First-principles data

FrCs2TaO4 [I-42m] by LDA -> volume 24 Å^3/atom
BaCdOSe [P63mc] by PBEsol -> volume 25 Å^3/atom